First-principles data

| crystal | symmetry | system | theory | remark | result | expt. |
|---|---|---|---|---|---|---|
| ordered Hf0.5Zr0.5S2 | P2/m | - | CAM-B3LYP | - | calculated band gap 4.42 eV | - |
| Zr4B2TeSe | P-6m2 | - | AM05 | - | atomic volume 17.8 Å³ per atom | - |
| NbRhPtPd | I-4m2 | - | SevenNet-0 (machine-learned potential) | - | E_form -0.56 eV/atom | - |
| Zr2MoPd | Fm-3m | - | LDA | doubtful | avg. Fermi velocity vF 4.115 10⁵ m/s | - |
| Ca4Sn3As5 | Cm | - | r2SCAN+SOC | - | atomic volume 25.1 Å³ per atom | - |
| Ba2Cu2CoO2S2 | I4/mmm | at 3 GPa | EV93 | - | magnetic moment per atom 0.24 μ_B/atom | - |
| CaNiAgSi2 | I-4m2 | - | MS-B86bl | - | E_form -0.33 eV/atom | - |
| Au3AlGa2O6 | C2/m | - | PBEsol | - | bulk elastic modulus 180 GPa | - |
| AuIrSe2 | R-3m | - | HSE06 | - | a 3.761 Å; cell length c 21.79 Å; density 10.21 g cm⁻³; average distance from each atom to its closest neighbor 2.439 Å | - |
| BaSr3Te4 | P4/mmm | - | PBEsol | - | E_form -1.74 eV/atom | - |
| yttrium(III) selenide | R-3c | - | MACE-MPA-0+D3(BJ) (machine-learned potential) | - | E_form -1.90 eV/atom | - |
| Na2LaScSeS3 | Pm | +2% biaxial strain in the (010) plane | r2SCAN | without LO-TO splitting | highest Γ-point phonon frequency 274 cm^-1 | - |
| NaBaSF | P4/nmm | - | r2SCAN | - | atomic volume 22.6 Å³ per atom | - |
| AcCuF6 | C2/m | at 2.5 GPa | r2SCAN | - | magnetic moment per atom 0.00 μ_B/atom | - |
| stannite Cu2ZnGeSe4 | I-42m | -1% biaxial strain in the (001) plane | PBEsol | - | lowest zone-center optical phonon frequency (negative if imaginary) 59.09 cm^-1 | - |
| Ti3Pt | Pm-3n | -1% biaxial strain in the (111) plane | HSEsol+SOC | - | calculated band gap 0.00 eV | unstrained Ti3Pt (A15, Pm-3n): band gap = 0 eV (a metal, no gap) |
| magnesium metagermanate | P2_1/m | - | HLE16 | - | average electron effective mass 0.53 m_0 | - |
| Cd4S2SeTe | Cm | - | Stillinger-Weber (force field) | - | bulk elastic modulus 54 GPa | - |
| LuSeF | P4/nmm | - | r2SCAN | - | a 3.785 Å; cell length c 7.036 Å; density 8.991 g cm⁻³; average distance from each atom to its closest neighbor 2.567 Å; minimum nearest-neighbour distance for Lu 2.425 Å | - |
| GdTaO4 | P2/c | - | optB86b-vdW+U | - | highest spin moment of any atom 6.841 μ_B | - |
| TaSiSb | P4/nmm | - | PBEsol | - | C33 285.2 GPa; C44 107.4 GPa; direction-averaged Drude plasma frequency 2.593 eV; intraband plasma energy for polarisation parallel to the basal plane 2.594 eV; c-axis unscreened plasma energy 2.593 eV; direction-averaged ρλ 36.40 10⁻¹⁶ Ω m² | - |
| Nb2Pt | I4/mcm | at 9 GPa | HSE06 | - | calculated band gap 0.00 eV | Nb2Pt (P42/mnm) at ambient pressure: band gap = 0 eV (a metal, no gap) |
| CsCl-type PdIn | - | +0.8% uniaxial strain along [110] | HSE06 | - | atomic volume 17.5 Å³ per atom | - |
| Rh3AsP | I2_12_12_1 | - | PET-MAD-S 1.6 (machine-learned potential) | - | atomic volume 14.7 Å³ per atom | - |